First-principles data

When the Si_i defect in zinc-blende ZnS is calculated with DFT-r2SCAN (remark: this charge state isn't settled), the shortest Si–S bond length, q = 0 is 2.03 Å and the shortest Si–S bond length, q = -1 is 2.10 Å.

We ran DD-RSH-CAM on the Si_i defect in Ge4Se3S in P-1 (ordered phase of the alloy) and found that its shortest Si–S bond length, q = +4 is 2.14 Å, its shortest Si–S bond length, q = +2 is 2.14 Å, its shortest Si–S bond length, q = 0 is 2.15 Å and its shortest Si–S bond length, q = -2 is 2.12 Å.